| formula | space group | system | theory | remark | formation energy per atom [eV atom⁻¹] |
|---|---|---|---|---|---|
| Hg3Te2Se | Pm, no. 6 | - | PET-OMat-S+D3(BJ) (machine-learned potential) | - | -0.10 |
| LiHg2GaTe4 | I-42m | - | PET-MAD-S 1.6 (machine-learned potential) | - | -0.49 |
| TaWCr2 | Fm-3m, no. 225 | - | GGA-PBEsol | - | -0.03 |
| Sn4GeSSe9 | Cm, no. 8 | two-dimensional structure, 1 monolayer | r²SCAN+D3(BJ) | - | -0.31 |
| TaSn3TeS5Se2 | Pm, no. 6 | - | rev-vdW-DF2 | - | -0.51 |
| Ba5SnS6 | C2/m | - | GGA-PBEsol | - | -1.85 |
| GeBi2S2Te2 | R3m | sheet, 1 layer | r²SCAN | doubtful: it includes the strain energy of another functional's geometry | -0.20 |
| Ca3W2N6 | I4/mmm, no. 139 | - | r²SCAN+SOC | doubtful: it includes the strain energy of another functional's geometry | -1.09 |
| TaNb2Al | P4/mmm, no. 123 | - | rev-vdW-DF2 | doubtful: it includes the strain energy of another functional's geometry | -0.15 |
| Ag2ZnSiO4 | I-4, no. 82 | - | MACE-MPA-0+D3(BJ) (machine-learned potential) | - | -1.56 |
| Na4Zn2TiSnS2Se6 | Cm | - | HSE | - | -0.98 |
| MgCd3S3Se | Pmmm, no. 47 | - | MACE-MPA-0 (machine-learned potential) | - | -0.70 |
| Fe3CoNi6 | P21/m, no. 11 | - | WC | doubtful: it includes the strain energy of another functional's geometry | -0.05 |
| Ba2CdSb2 | Cmc21, no. 36 | - | MACE-MPA-0 (machine-learned potential) | - | -0.86 |
| Ti6N5 | C2/m, no. 12 | - | r²SCAN | - | -1.86 |
| Sc6Pt4AlGa | C2/m, no. 12 | - | MACE-MPA-0 (machine-learned potential) | - | -1.04 |
| SrPdNiGa5 | Imm2, no. 44 | - | GGA-PBEsol | - | -0.52 |
| CaZrIr2 | P4/mmm, no. 123 | - | DFT-LDA | doubtful: it includes the strain energy of another functional's geometry | -0.65 |
| TiIrZn2 | P21/m, no. 11 | - | GGA-PBEsol | - | -0.43 |
| SrRuZnP | P4/nmm, no. 129 | - | vdW-DF2 | doubtful: it includes the strain energy of another functional's geometry | -0.61 |
| CoNi2Ga3 | P4/mmm, no. 123 | - | r²SCAN+rVV10 | doubtful: it includes the strain energy of another functional's geometry | -0.31 |
| HfS2Cl2 | C2/m, no. 12 | - | r²SCAN+D3(BJ) | - | -1.67 |
| MnPt8 | I4/mmm | - | PET-OMat-S (machine-learned potential) | - | -0.18 |
| Ag5Cu3 | C2/m, no. 12 | - | SevenNet-l3i5 (machine-learned potential) | - | 0.05 |